Task: estimate the r²SCAN result for a (1 1 0)-oriented surface of B2 LaCd (LaCd-terminated, with LaCd beneath).
Answer: surface energy 0.8 J/m²

Task: estimate the r²SCAN result for a (1 1 0)-oriented surface of orthorhombic BaGa2O4 [Cmc2_1] (GaO2-terminated, with Ba beneath).
Answer: surface energy 1.1 J/m²